Task: estimate the r²SCAN+rVV10//rev-vdW-DF2 result for Ti(cyclo[CCHCHCHCHCH])(C6H6) adsorbed on Si-terminated C54-TiSi2(111) (remark: the same calculation in rev-vdW-DF2 missed its lab check).
Answer: formation energy (reference species: Ti(s), CH4(g), H2(g)) 12.97 eV

Q: What does optB88-vdW//rev-vdW-DF2 give for the CH3C(O)CHCHCHCH adsorbate on Rh(211) (remark: the same calculation in rev-vdW-DF2 missed its lab check)?
A: The formation energy w.r.t. CH4(g) + H2O(g) + H2(g) is 4.54 eV.

Q: What does optB88-vdW//rev-vdW-DF2 give for atomic O adsorbed on Al-terminated RuAl(100) precovered with 20.5 O per nm² (1.07 nm² cell) (remark: the same calculation in rev-vdW-DF2 missed its lab check on clean surfaces; the surface itself rearranges; an adsorbed state may be short-lived; the layer has a lower arrangement that the search missed; may include a further rebuilding of the surface)?
A: The formation energy w.r.t. H2O(g) + H2(g) is -1.53 eV and the weakening of adsorption relative to the clean surface (positive if weaker) is -0.23 eV.

Q: What does rev-vdW-DF2 give for CoCl adsorbed on Co/Si-terminated CoSi(100) precovered with 15.4 Si per nm² (1.56 nm² cell) (remark: this method missed its lab check on clean surfaces; the surface itself rearranges; the layer rearranges into a higher form than its reference, and a lower one may exist; an adsorbed state may be short-lived; the layer is metastable)?
A: The formation energy (reference species: Co(s), HCl(g), H2(g)) is -1.13 eV.